Relaxed structures from a DFT study of the aqueous oxidation of the Si-Si bond of Si(OH)3-Si(GeH3)3 (a cluster model of SiGe) by peracetic acid; 3 further explicit waters, multistep oxidation

They can include metastable forms and fragments. Learned potentials proposed many of the starting structures.

The reactants' complex (2 C, 3 Ge, 22 H, 9 O and 2 Si atoms, singlet), relaxed in B3LYP-D4 in a continuum of water:
38
pbc="F F F"
O 0.685 0.537 -2.819
Si 0.259 -0.107 -1.378
O -1.38 -0.342 -1.417
O 0.934 -1.61 -1.267
Si 0.883 1.249 0.421
Ge 0.511 0.105 2.489
Ge 3.175 1.901 0.221
Ge -0.451 3.237 0.422
O -0.802 -3.554 -0.825
O -0.807 -3.687 0.597
C -1.66 -2.84 1.22
C -1.763 -3.179 2.674
O -2.262 -1.953 0.649
O -0.625 2.793 -3.444
O -2.937 1.692 -2.464
O 3.019 -2.045 0.31
H -0.099 -2.852 -0.986
H -1.763 -0.932 -0.728
H 3.61 -1.273 0.296
H 1.323 0.765 3.625
H 0.928 -1.377 2.401
H -0.98 0.156 2.879
H 3.418 2.611 -1.127
H 4.136 0.694 0.297
H 3.561 2.875 1.355
H -1.952 2.896 0.329
H -0.22 4.032 1.726
H -0.09 4.163 -0.76
H 0.261 1.402 -3.082
H -0.894 -3.752 3.021
H -1.875 -2.251 3.249
H -2.67 -3.791 2.809
H -1.517 2.499 -3.13
H -0.365 3.496 -2.828
H -2.479 0.91 -2.076
H -3.505 1.331 -3.162
H 1.748 -1.755 -0.701
H 2.645 -2.043 1.207

The products' complex (2 C, 3 Ge, 22 H, 9 O and 2 Si atoms, singlet), relaxed in B3LYP-D4 in a continuum of water:
38
pbc="F F F"
O 0.522 1.794 2.838
Si 1.104 1.056 1.512
O 1.513 2.112 0.309
O 2.462 0.27 1.949
Si -1.016 -1.248 0.893
Ge -3.238 -0.475 0.453
Ge -0.342 -2.739 -0.853
Ge -0.904 -2.322 3.032
O -0.003 0.062 0.864
O 3.178 -0.744 -0.549
C 2.741 -0.445 -1.655
C 2.886 -1.301 -2.876
O 2.089 0.69 -1.883
O -1.8 2.903 1.974
O -0.806 3.088 -0.626
O -0.794 1.074 -2.457
H -0.358 2.232 2.684
H 0.742 2.616 -0.07
H 2.906 -0.152 1.181
H -3.31 0.241 -0.914
H -3.722 0.518 1.534
H -4.226 -1.661 0.424
H 1.113 -3.214 -0.664
H -1.256 -3.983 -0.873
H -0.447 -2.049 -2.229
H 0.53 -2.808 3.334
H -1.846 -3.543 3.068
H -1.327 -1.353 4.158
H -1.583 2.989 1.017
H 3.455 -0.749 -3.64
H 3.397 -2.239 -2.629
H 1.889 -1.51 -3.292
H -2.518 2.252 2.007
H -0.913 2.385 -1.319
H -0.876 3.936 -1.09
H 0.122 0.753 -2.365
H 1.99 1.242 -1.05
H -1.351 0.321 -2.201

An intermediate (2 C, 3 Ge, 22 H, 9 O and 2 Si atoms, singlet), relaxed in B3LYP-D4 in a continuum of water:
38
pbc="F F F"
O -2.034 -1.443 1.46
Si -0.782 -0.569 0.76
O 0.471 -0.04 1.755
O -1.652 0.948 1.048
Si -0.535 -0.182 -1.573
Ge -2.355 1.089 -2.463
Ge 1.492 1.054 -1.867
Ge -0.332 -2.124 -2.951
O 0.135 -2.102 0.271
O 0.353 -3.136 1.306
C 1.545 -3.063 1.907
C 1.788 -4.252 2.789
O 2.328 -2.139 1.743
O 1.412 2.447 2.199
O -0.422 4.36 -1.244
O -0.754 3.268 1.106
H -1.938 -2.404 1.401
H 1.108 1.505 2.101
H -2.587 0.928 0.797
H -2.603 2.405 -1.691
H -3.674 0.282 -2.411
H -2.107 1.461 -3.944
H 1.621 1.637 -3.294
H 2.711 0.132 -1.632
H 1.616 2.231 -0.876
H 1.033 -2.821 -2.761
H -1.433 -3.161 -2.626
H -0.465 -1.782 -4.456
H 1.456 2.61 3.154
H 0.873 -4.83 2.962
H 2.532 -4.894 2.289
H 2.216 -3.908 3.741
H 0.154 3.095 1.544
H 0.433 4.083 -1.61
H -1.081 3.984 -1.851
H 1.253 -0.625 1.713
H -0.608 3.662 0.184
H -1.167 2.297 1.019

An intermediate (2 C, 3 Ge, 22 H, 9 O and 2 Si atoms, singlet), relaxed in B3LYP-D4 in a continuum of water:
38
pbc="F F F"
O 1.427 0.582 1.887
Si 0.334 0.041 0.749
O -0.686 1.538 1.219
O -0.944 -0.907 1.276
Si 0.406 0.592 -1.551
Ge -1.482 -0.423 -2.62
Ge 0.292 2.946 -1.961
Ge 2.359 -0.235 -2.652
O 1.35 -1.364 0.204
O 1.879 -2.251 1.246
C 1.133 -3.347 1.456
C 1.834 -4.313 2.363
O 0.033 -3.516 0.958
O -3.629 -0.589 0.806
O -3.009 1.959 0.151
O 0.484 3.853 1.645
H 2.259 0.088 1.917
H -0.21 2.413 1.362
H -0.808 -1.855 1.075
H -1.672 -1.876 -2.132
H -1.289 -0.465 -4.153
H -2.793 0.344 -2.344
H 1.461 3.694 -1.278
H -1.025 3.564 -1.445
H 0.386 3.232 -3.476
H 3.638 0.103 -1.854
H 2.306 -1.768 -2.832
H 2.512 0.392 -4.058
H -2.679 -0.733 1.035
H 1.109 -4.713 3.085
H 2.202 -5.147 1.743
H 2.683 -3.85 2.881
H -4.11 -0.676 1.643
H -3.392 1.061 0.328
H -2.916 2.01 -0.814
H -1.58 1.722 0.773
H 1.034 3.824 2.444
H 1.101 4.071 0.927

A reactant or product on its own (3 Ge, 12 H, 4 O and 2 Si atoms, singlet), relaxed in B3LYP-D4 in a continuum of water:
21
pbc="F F F"
O -0.117 2.801 -1.597
Si -0.451 2.259 -0.092
O 0.93 2.617 0.708
O -1.787 2.956 0.546
O -0.781 0.672 -0.05
Si -0.059 -0.835 0.009
Ge -1.778 -2.46 -0.338
Ge 1.61 -0.975 -1.705
Ge 0.956 -1.082 2.165
H -0.817 2.783 -2.267
H 1.069 2.249 1.594
H -1.83 3.924 0.586
H -1.177 -3.879 -0.282
H -2.868 -2.349 0.749
H -2.447 -2.267 -1.716
H 0.989 -0.778 -3.105
H 2.693 0.107 -1.505
H 2.294 -2.358 -1.669
H -0.111 -1.137 3.28
H 1.881 0.122 2.454
H 1.799 -2.371 2.236
